Calculated properties

| Compound | Symmetry | Theory | B0 [GPa] |
|---|---|---|---|
| SrMg3Pt2Ga2 | P3m1 | r2SCAN meta-GGA | 57 |
| CaMo3S4 | No. 2 | r2SCAN meta-GGA | 56 |